{"compound": "orthorhombic AlIn4P5", "space_group": "Imm2", "method": "DFT (r2SCAN)", "m_h* (harmonic average over directions) [m₀]": 0.236, "Γ-point frequency of the computational cell's topmost phonon branch [cm-1]": 416.7}
{"compound": "tetragonal Al2SiSe", "space_group": "I-42d", "method": "r2SCAN+D3(BJ)", "m_h* (harmonic average over directions) [m₀]": 0.562}
{"compound": "monoclinic BaTa2O6 (barium metatantalate)", "space_group": "C2/m", "method": "hybrid DFT (HSE06)", "remark": "doubtful", "m_h* (harmonic average over directions) [m₀]": 1.264}
{"compound": "MgSb2", "space_group": "I4122", "method": "DFT (r2SCAN)", "remark": "doubtful", "m_h* (harmonic average over directions) [m₀]": 0.234}
{"compound": "triclinic In2Mg2Ag2TeSe5", "space_group": "P1", "method": "mBEEF", "remark": "doubtful", "m_h* (harmonic average over directions) [m₀]": 0.890}
{"compound": "monoclinic Ba4AsSe2F", "space_group": "P2/m", "method": "DFT (PBEsol)", "m_h* (harmonic average over directions) [m₀]": 0.371, "Hill shear modulus [GPa]": 18.08, "aggregate Young's modulus Y (VRH) [GPa]": 46.11, "Poisson's ratio ν_H in the Hill approximation": 0.275, "polycrystalline P-wave velocity [km/s]": 3.405}
{"compound": "triclinic Bi3In4SbS4", "space_group": "P1", "method": "rVV10", "remark": "doubtful", "m_h* (harmonic average over directions) [m₀]": 0.242}
{"compound": "tetragonal ZnCdMg2O4", "space_group": "I-42m", "method": "DFT (PBEsol)", "m_h* (harmonic average over directions) [m₀]": 0.693, "Hill shear modulus [GPa]": 35.18, "aggregate Young's modulus Y (VRH) [GPa]": 96.20, "C11 [GPa]": 148.5, "C12 [GPa]": 110.5}
{"compound": "tetragonal AgLiSO4", "space_group": "I-4", "method": "DFT (r2SCAN)", "remark": "doubtful", "m_h* (harmonic average over directions) [m₀]": 7.957}
{"compound": "triclinic In2ZnS2Se2", "space_group": "P1", "method": "DFT (PBEsol)", "m_h* (harmonic average over directions) [m₀]": 0.290, "Hill shear modulus [GPa]": 19.35, "aggregate Young's modulus Y (VRH) [GPa]": 49.06, "Poisson's ratio ν_H in the Hill approximation": 0.268, "polycrystalline P-wave velocity [km/s]": 3.524}
{"compound": "cubic KCsBr2", "space_group": "Fm-3m", "method": "DFT (r2SCAN)", "m_h* (harmonic average over directions) [m₀]": 1.271}
{"compound": "monoclinic Ga2In2SSe3", "space_group": "Pm", "method": "DFT-LDA", "m_h* (harmonic average over directions) [m₀]": 0.167}
{"compound": "monoclinic Mg2Ge2P3As", "space_group": "C2", "method": "vdW-DF3-opt1", "m_h* (harmonic average over directions) [m₀]": 0.241}
{"compound": "SrYAgS2Se", "space_group": "Cmcm", "method": "DFT (PBEsol)", "m_h* (harmonic average over directions) [m₀]": 0.514}
{"compound": "monoclinic SrTeF6", "space_group": "C2/m", "method": "DFT (r2SCAN)", "remark": "doubtful", "m_h* (harmonic average over directions) [m₀]": 1.265}
{"compound": "rhombohedral ZnMg4Se2Te3", "space_group": "R3m", "method": "DFT (r2SCAN)", "m_h* (harmonic average over directions) [m₀]": 0.517}
{"compound": "rhombohedral Sn5Al6", "space_group": "R-3c", "method": "r2SCAN+rVV10", "m_h* (harmonic average over directions) [m₀]": 0.096}
{"compound": "trigonal CdZn3At8", "space_group": "P-3m1", "method": "r2SCAN+D3(BJ)", "m_h* (harmonic average over directions) [m₀]": 0.504, "Γ-point frequency of the computational cell's topmost phonon branch [cm-1]": 141.6, "ΔH_mix relative to CdAt2 (P-3m1) and ZnAt2 (P-3m1) [meV atom⁻¹]": 6.553}
{"compound": "orthorhombic InHgF5", "space_group": "Cmcm", "method": "DFT (PBEsol)", "remark": "doubtful", "m_h* (harmonic average over directions) [m₀]": 2.992}
{"compound": "tetragonal Al2GaPAs2", "space_group": "I-4m2", "method": "DFT (PBEsol)", "m_h* (harmonic average over directions) [m₀]": 0.226, "Hill shear modulus [GPa]": 42.84, "aggregate Young's modulus Y (VRH) [GPa]": 108.3, "C11 [GPa]": 142.3, "C12 [GPa]": 30.86}
{"compound": "CsAlS2", "space_group": "C2/c", "method": "r2SCAN-L", "m_h* (harmonic average over directions) [m₀]": 2.023}
{"compound": "trigonal Zn7HgS6Se2", "space_group": "P3m1", "method": "DFT (r2SCAN)", "m_h* (harmonic average over directions) [m₀]": 0.536}
{"compound": "cubic OsTaLiGe", "space_group": "F-43m", "method": "DFT (PBEsol)", "m_h* (harmonic average over directions) [m₀]": 0.477, "Hill shear modulus [GPa]": 89.93, "aggregate Young's modulus Y (VRH) [GPa]": 235.2, "C11 [GPa]": 271.3, "C12 [GPa]": 170.0}
{"compound": "trigonal SnB2O3Br2", "space_group": "P31m", "method": "DFT (r2SCAN)", "remark": "doubtful", "m_h* (harmonic average over directions) [m₀]": 0.674}